Computed values

formula & symmetry & system & method & remark & fraction of the mode's kinetic energy on a C atom 1.43 Å from the defect's F atom & mode kinetic energy fraction on the defect F & angle between the c axis and the displacement of the defect F atom [deg] \\
\hline
4H-SiC & P6$_3$mc & $\mathrm{Vac_{Si}}$–$\mathrm{F_{i}}$, 4H polytype, charge -2, Cs symmetry, local vibrational mode: the only one, mainly a stretch of C-F & r2SCAN & may lie within the host's longitudinal optical band & 0.60 & 0.31 & 4 \\